formula; symmetry; functional; remark; total magnetic moment per atom [μ_B/atom]
VMo2PtTe8; P2/m; mTASK; doubtful; 0.16